Simulation summary

r²SCAN predicts that a Si dangling bond (backed by three Si, a model of the Pb1 centre) with added H near the interface of nitrided SiO2 on Si(001) (0.6 Å into the Si from interface 2) (remark: one site in one model; this method missed its lab check) has a d(Si-H), q = 0 of 1.487 Å, a silicon–hydrogen harmonic stretching wavenumber, charge state 0 of 2194 cm-1, an anharmonic Si–H stretch-mode frequency at charge state 0 of 2126 cm-1, a Si-D stretch frequency in the harmonic approximation, charge state 0 of 1579 cm-1 and an anharmonic stretch wavenumber of the Si-D bond, charge 0 of 1543 cm-1.